At the r²SCAN level, Th2Pt4BeSi3 [P-4m2] shows an electrons per atom (filled shells, Th 6d) of 2.8, a band centre from the Fermi level (filled shells, Th 6d) of -2.96 eV, an electrons per atom (filled shells, Th 5f) of 0.5, a band centre from the Fermi level (filled shells, Th 5f) of -2.29 eV, an electrons per atom (filled shells, Pt 5d) of 8.9 and a band centre from the Fermi level (filled shells, Pt 5d) of -4.29 eV. At the r²SCAN level, CaScZn17 [R3m] shows an electrons per atom (filled shells, Sc 3d) of 2.4, a band centre from the Fermi level (filled shells, Sc 3d) of -1.53 eV, an electrons per atom (filled shells, Zn 3d) of 10 and a band centre from the Fermi level (filled shells, Zn 3d) of -7.82 eV. According to r2SCAN+rVV10, C$_{14}$H$_{16}$N$_{2}$S [P-1] has an electrons per atom (filled shells, C 2p) of 2.8, a band centre from the valence band top (filled shells, C 2p) of -5.26 eV, an electrons per atom (filled shells, H 1s) of 0.7, a band centre from the valence band top (filled shells, H 1s) of -6.26 eV, an electrons per atom (filled shells, N 2p) of 3.9 and a band centre from the valence band top (filled shells, N 2p) of -5.25 eV. According to r²SCAN, MgMoN2 [P63/mmc] has an electrons per atom (filled shells, Mo 4d) of 4.3, a band centre from the valence band top (filled shells, Mo 4d) of -4.51 eV, an electrons per atom (filled shells, N 2p) of 4.4 and a band centre from the valence band top (filled shells, N 2p) of -5.00 eV. According to r²SCAN, RhRuScY [F-43m] has an electrons per atom (filled shells, Rh 4d) of 8.4 and a band centre from the Fermi level (filled shells, Rh 4d) of -2.45 eV. According to r²SCAN, AgZn6Al2 [C2/m] has an electrons per atom (filled shells, Ag 4d) of 9.8, a band centre from the Fermi level (filled shells, Ag 4d) of -6.03 eV, an electrons per atom (filled shells, Zn 3d) of 10, a band centre from the Fermi level (filled shells, Zn 3d) of -7.87 eV, an electrons per atom (filled shells, Al 3p) of 3.1 and a band centre from the Fermi level (filled shells, Al 3p) of -3.51 eV. According to r²SCAN, Sr2Zn4Ge3Bi [P-4m2] has an electrons per atom (filled shells, Zn 3d) of 10, a band centre from the Fermi level (filled shells, Zn 3d) of -7.87 eV, an electrons per atom (filled shells, Ge 4s) of 1.7, a band centre from the Fermi level (filled shells, Ge 4s) of -8.62 eV, an electrons per atom (filled shells, Ge 4p) of 3.9 and a band centre from the Fermi level (filled shells, Ge 4p) of -2.83 eV. At the r2SCAN+rVV10 level, C$_{10}$H$_{12}$F$_{6}$O$_{6}$ [P2$_{1}$] shows an electrons per atom (filled shells, F 2p) of 5.3 and a band centre from the valence band top (filled shells, F 2p) of -4.93 eV. At the r²SCAN level, Bi$_{6}$O$_{5}$F$_{8}$ [P1] shows an electrons per atom (filled shells, F 2p) of 5.6 and a band centre from the valence band top (filled shells, F 2p) of -3.39 eV. According to r²SCAN, Sn$_{7}$Ni$_{2}$La$_{3}$ [Cmmm] has an electrons per atom (filled shells, La 5d) of 2.3, a band centre from the Fermi level (filled shells, La 5d) of -2.41 eV, an electrons per atom (filled shells, La 4f) of 0.2, a band centre from the Fermi level (filled shells, La 4f) of -1.42 eV, an electrons per atom (filled shells, Ni 3d) of 9.0 and a band centre from the Fermi level (filled shells, Ni 3d) of -1.81 eV. At the r²SCAN level, Zn$_{16}$PdSc$_{2}$ [R3m] shows an electrons per atom (filled shells, Sc 3d) of 2.3, a band centre from the Fermi level (filled shells, Sc 3d) of -1.54 eV, an electrons per atom (filled shells, Pd 4d) of 9.6, a band centre from the Fermi level (filled shells, Pd 4d) of -3.23 eV, an electrons per atom (filled shells, Zn 3d) of 10 and a band centre from the Fermi level (filled shells, Zn 3d) of -7.78 eV. According to r²SCAN, YIn2Ga [P4/mmm] has an electrons per atom (filled shells, Ga 4s) of 1.2, a band centre from the Fermi level (filled shells, Ga 4s) of -5.84 eV, an electrons per atom (filled shells, Ga 4p) of 2.0 and a band centre from the Fermi level (filled shells, Ga 4p) of -2.85 eV. At the r²SCAN level, Ru$_{2}$GeSb [Pmc2$_{1}$] shows an electrons per atom (filled shells, Sb 5s) of 1.5, a band centre from the Fermi level (filled shells, Sb 5s) of -10.28 eV, an electrons per atom (filled shells, Sb 5p) of 3.1 and a band centre from the Fermi level (filled shells, Sb 5p) of -4.20 eV. At the r2SCAN+rVV10 level, CHF$_{2}$KO$_{4}$S$_{2}$ [P2$_{1}$/c] shows an electrons per atom (filled shells, S 3p) of 1.5, a band centre from the valence band top (filled shells, S 3p) of -7.35 eV, an electrons per atom (filled shells, O 2p) of 4.8, a band centre from the valence band top (filled shells, O 2p) of -3.50 eV, an electrons per atom (filled shells, F 2p) of 5.4 and a band centre from the valence band top (filled shells, F 2p) of -5.43 eV. At the r²SCAN level, TiGa$_{2}$O$_{5}$ [Cmcm] shows an electrons per atom (filled shells, O 2p) of 4.9 and a band centre from the valence band top (filled shells, O 2p) of -2.27 eV. At the r²SCAN level, Ru$_{2}$FeScC [P4/mmm] shows an electrons per atom (filled shells, Sc 3d) of 1.8, a band centre from the Fermi level (filled shells, Sc 3d) of -2.50 eV, an electrons per atom (filled shells, Fe 3d) of 6.5, a band centre from the Fermi level (filled shells, Fe 3d) of -3.15 eV, an electrons per atom (filled shells, Ru 4d) of 7.2 and a band centre from the Fermi level (filled shells, Ru 4d) of -2.62 eV. At the r2SCAN+rVV10 level, ReTe$_{2}$ (rhenium ditelluride) [P-1] shows an electrons per atom (filled shells, Re 5d) of 6.1, a band centre from the valence band top (filled shells, Re 5d) of -2.89 eV, an electrons per atom (filled shells, Te 5s) of 1.8, a band centre from the valence band top (filled shells, Te 5s) of -11.72 eV, an electrons per atom (filled shells, Te 5p) of 4.1 and a band centre from the valence band top (filled shells, Te 5p) of -3.58 eV. At the r2SCAN+rVV10 level, Sn$_{3}$Pb$_{2}$CaTe$_{6}$ [C2/m] shows an electrons per atom (filled shells, Pb 6s) of 1.9, a band centre from the valence band top (filled shells, Pb 6s) of -7.89 eV, an electrons per atom (filled shells, Pb 6p) of 1.8, an electrons per atom (filled shells, Sn 5s) of 1.9, a band centre from the valence band top (filled shells, Sn 5s) of -5.98 eV and an electrons per atom (filled shells, Sn 5p) of 1.9. According to r2SCAN+U, VSnSr$_{2}$O$_{6}$ [P2$_{1}$/c] has an electrons per atom (filled shells, Sn 5s) of 0.6, a band centre from the valence band top (filled shells, Sn 5s) of -7.90 eV, an electrons per atom (filled shells, Sn 5p) of 0.9, a band centre from the valence band top (filled shells, Sn 5p) of -5.26 eV, an electrons per atom (filled shells, V 3d) of 2.9 and a band centre from the valence band top (filled shells, V 3d) of -3.62 eV. According to r²SCAN, Mo$_{5}$Ti [Cmmm] has an electrons per atom (filled shells, Ti 3d) of 2.8, a band centre from the Fermi level (filled shells, Ti 3d) of -1.60 eV, an electrons per atom (filled shells, Mo 4d) of 5.2 and a band centre from the Fermi level (filled shells, Mo 4d) of -2.51 eV. At the r2SCAN+rVV10 level, In2Sn3Bi2 [Pnnm] shows an electrons per atom (filled shells, In 5s) of 1.4, a band centre from the Fermi level (filled shells, In 5s) of -4.88 eV, an electrons per atom (filled shells, In 5p) of 1.7, an electrons per atom (filled shells, Sn 5s) of 1.6, a band centre from the Fermi level (filled shells, Sn 5s) of -6.82 eV and an electrons per atom (filled shells, Sn 5p) of 2.4. According to r²SCAN, Bi$_{2}$BaO$_{5}$ [Cmcm] has an electrons per atom (filled shells, O 2p) of 5.0 and a band centre from the Fermi level (filled shells, O 2p) of -3.04 eV. According to r²SCAN, Ag8ZnGa2 [C2/m] has an electrons per atom (filled shells, Ag 4d) of 9.8, a band centre from the Fermi level (filled shells, Ag 4d) of -5.12 eV, an electrons per atom (filled shells, Zn 3d) of 10, a band centre from the Fermi level (filled shells, Zn 3d) of -7.71 eV, an electrons per atom (filled shells, Ga 4s) of 1.4 and a band centre from the Fermi level (filled shells, Ga 4s) of -6.33 eV. According to r²SCAN, Sn$_{3}$Hf$_{5}$N [P6$_{3}$/mcm] has an electrons per atom (filled shells, N 2p) of 4.1 and a band centre from the Fermi level (filled shells, N 2p) of -4.99 eV.